Calculated properties

With HISS, we obtain for interstitial O near the interface of amorphous ZrO2 on amorphous Al2O3 (2.7 Å into the amorphous Al2O3 from interface 1, bonded to 1 Al + 1 O at charge +2, bonded to 2 Al + 1 Zr at charge -2) (remark: one site in one model; shallow levels aren't counted; its depth differs with its charge) a stable charge state q at EF = EV (amorphous ZrO2) of 2 e and an equilibrium charge state at EF = EC in a-ZrO2 of -2 e.
With HSE, we obtain for an O vacancy near the interface of amorphous ZrO2 on amorphous SiO2 (1.4 Å into the amorphous SiO2 from interface 2, at a site bonded to 2 Si + 1 Zr) (remark: one site in one model; shallow levels aren't counted) a stable charge state q at EF = EV (amorphous ZrO2) of 2 e and an equilibrium charge state at EF = EC in a-ZrO2 of 0.00 e.